Simulation summary

Crystal	Symmetry	Case	Method	Quadrupole coupling eQVzz/h of ⁷³Ge [MHz]	Net spin on the atom (in its Voronoi cell) [electrons]
α-quartz GeO2	P3121	N on O's site next to interstitial H, charge +1, spin 1/2, about C1 symmetry, nucleus: Ge with 3 O at 1.71 to 1.73 Å and 1 N at 1.91 Å, 1.91 Å from the atom with the most spin, mean of 2 alike	PBEsol on HSE06 geometries	-34.9	-0.006